Calculated properties

AlFe$_{2}$LaO$_{6}$ in Imm2, no. 44, (100) surface, t$_{film}$ = 11.1 Å by DFT-PBEsol (remark: doubtful) → work function Φ 5.37 eV
Fe$_{2}$O$_{3}$, thin film exposing the (100) face, around 10 angstroms thick, outermost iron swapped out for cobalt by DFT (r2SCAN) (remark: doubtful: the cell isn't fully relaxed) → work function Φ 5.39 eV
TcRb$_{2}$Cl$_{2}$I$_{4}$ in C2/m, no. 12, (110) surface, t$_{film}$ = 6.1 Å by DFT (r2SCAN) → work function Φ 5.44 eV
RhRuZr$_{4}$ in P4/mmm, no. 123, (101) surface, t$_{film}$ = 6.2 Å by r2SCAN+SOC → work function Φ 2.91 eV
CaZr4Zn5 in P4/mmm, (101) surface, 9.9 Å film by DFT (r2SCAN) → work function Φ 3.68 eV
RuOsP$_{4}$ in P2/m, no. 10, (110) surface, t$_{film}$ = 12.6 Å by BLYP → work function Φ 4.64 eV
Zn$_{4}$Cu$_{2}$Y$_{3}$ in C2/m, no. 12, (001) surface, t$_{film}$ = 7.6 Å by DFT-PBEsol → work function Φ 3.64 eV
Mg$_{2}$Si in Pnma, no. 62, (001) surface, t$_{film}$ = 4.0 Å by DFT-PBEsol → work function Φ 3.12 eV
Al$_{3}$AgNiPt in P3m1, no. 156, (11$\bar{2}$0) surface, t$_{film}$ = 5.8 Å by DFT-PBEsol → work function Φ 4.36 eV
Hf2TiGa2 in P4/mbm, (100) surface, 6.9 Å film by DFT-PBEsol → work function Φ 4.03 eV
Cu$_{4}$PdY$_{5}$ in P4/mmm, no. 123, (110) surface, t$_{film}$ = 9.7 Å by hybrid DFT (HSE06) → work function Φ 3.20 eV
AlCuGe in F$\bar{4}$3m, no. 216, (110) surface, t$_{film}$ = 6.1 Å by DFT-PBEsol → work function Φ 4.68 eV
CaLi$_{2}$Ge in Fm$\bar{3}$m, no. 225, (110) surface, t$_{film}$ = 13.9 Å by DFT (r2SCAN) (remark: doubtful) → work function Φ 2.83 eV
RuNb$_{2}$Te$_{4}$, thin film exposing the (110) face, about 11 Å thick, orientation given in the ordered crystal's axes, with selenium in place of the outermost tellurium by SCAN+rVV10 → work function Φ 4.75 eV
Ru$_{3}$Nb$_{2}$Ti in P4/mmm, no. 123, (101) surface, t$_{film}$ = 11.6 Å by DFT-PBEsol → work function Φ 4.24 eV
Hg$_{2}$Yb in P6/mmm, no. 191, (10$\bar{1}$1) surface, t$_{film}$ = 10.6 Å by HSE03 → work function Φ 3.41 eV
SrIr2As2 in I4/mmm, (100) surface, 4.0 Å film by hybrid DFT (HSE06) → work function Φ 4.67 eV
In10Sn4Bi in I4/m, (100) surface, 11.2 Å film by DFT (r2SCAN) → work function Φ 4.15 eV
Hf3RhS6 in R-3, (11-20) surface, 6.1 Å film by DFT-PBEsol → work function Φ 4.94 eV
WV, thin film exposing the (001) face, ≈9-Å-thick layer, film plane {110} in the underlying cubic frame, outermost V exchanged for Ti by MS-PBEl → work function Φ 4.76 eV
Al$_{2}$Fe$_{2}$La$_{2}$C in C2/m, no. 12, (010) surface, t$_{film}$ = 10.5 Å by hybrid DFT (HSE06) → work function Φ 3.52 eV
Sc2RuNi in Fm-3m, (110) surface, 8.9 Å film by DFT-PBEsol → work function Φ 3.98 eV
WTa$_{2}$, thin film exposing the (110) face, slab thickness ca. 9 Å, Miller indices {611} referred to the underlying cubic lattice by BEEF-vdW → work function Φ 4.06 eV
GaIn$_{2}$La$_{3}$ in P$\bar{3}$m1, no. 164, (10$\bar{1}$0) surface, t$_{film}$ = 18.8 Å by DFT (r2SCAN) → work function Φ 3.01 eV
HfZrN in P3m1, (11-20) surface, 11.3 Å film by DFT-PBEsol → work function Φ 3.13 eV
Au$_{2}$ScYGe$_{2}$ in P3m1, no. 156, (11$\bar{2}$0) surface, t$_{film}$ = 6.5 Å by DFT (r2SCAN) → work function Φ 4.33 eV
CoIr$_{2}$, thin film exposing the (110) face, slab thickness ca. 9 Å, Miller indices {100} referred to the underlying cubic lattice by MGGAC (remark: doubtful) → work function Φ 5.19 eV
Ti5MoC6 in C2/m, (010) surface, 4.6 Å film by DFT (r2SCAN) → work function Φ 3.89 eV
Zr$_{3}$S in I$\bar{4}$, no. 82, (100) surface, t$_{film}$ = 10.7 Å by DFT (r2SCAN) → work function Φ 3.30 eV
Rh$_{3}$IrMg$_{4}$ in R$\bar{3}$m, no. 166, (10$\bar{1}$0) surface, t$_{film}$ = 5.0 Å by hybrid DFT (HSE06) → work function Φ 3.55 eV
CaRhBi in Pnma, (100) surface, 10.9 Å film by DFT (r2SCAN) → work function Φ 3.98 eV
hcp Ba, (0001) surface, t$_{film}$ = 7.1 Å by DFT-PBEsol → work function Φ 2.42 eV; vs experimental value: Ba (phase not stated): work function = 2.52 eV (average over faces, photoelectric)